r²SCAN+rVV10 predicts that Ta₂S₅ (P2₁/m, #11) has a density ρ of 6.20 g cm⁻³, an E_compound − E_competing phases of 14 meV per atom and an atomization energy per atom of 5.64 eV/atom. r²SCAN predicts that HfNiGe (Pnma, #62) has a mean atomic volume of 15.1 Å³/atom. r²SCAN predicts that SrScO (P4/nmm, #129) has a density ρ of 2.94 g cm⁻³, an E_compound − E_competing phases of 135 meV per atom, an atomization energy per atom of 4.90 eV/atom and a density of states at the Fermi level of 0.43 per eV per atom. r²SCAN+U gives Fe21Ga7O40 (C2) a net magnetization of 1.04 Bohr magnetons per atom. r²SCAN+U gives CoMnO2(BO3) (C2) a net magnetization of 0.00 Bohr magnetons per atom. r²SCAN gives CrAgIn₈ (P4/nmm, #129) a mean atomic volume of 23.8 Å³/atom. r²SCAN+rVV10 gives the (02-21) surface of Na3SbTeSe3 (R3m) (remark: may be polar) a γ_surf of 0.46 J m⁻². r²SCAN+rVV10 gives YBi₂CuO₆ (P2/m, #10) (without spin polarization) a calculated lowest direct bandgap of 0.71 eV. r²SCAN gives Al₂W₃N₆ (Cm, #8) a mean atomic volume of 9.8 Å³/atom. r²SCAN gives YTaN (R3̄m, #166) a net magnetization of 0.00 Bohr magnetons per atom. r²SCAN+rVV10 gives PtGeSe (Pmn2₁, #31) a calculated band gap of 0.00 eV. r²SCAN predicts that magnesium metagermanate (MgGeO₃) (P6₃/mmc, #194) has a K_0 of 171 GPa. In the lab, MgGeO3 (ilmenite structure, R-3) shows a bulk modulus of 187 GPa (isothermal, pressure derivative assumed 4, static compression).